Simulation summary

## TlSn2Te3 (Immm, No. 71)
r2SCAN+rVV10 results
formation energy from the elements: -0.3 eV atom⁻¹

## Fe2CoAl (P4mm)
r2SCAN results
formation energy from the elements: -0.2 eV atom⁻¹

## Y12Co6Ni (Im-3)
r2SCAN results
formation energy from the elements: 0.0 eV atom⁻¹

## Ba2MgGa3 (Cm, No. 8)
r2SCAN results
formation energy from the elements: -0.4 eV atom⁻¹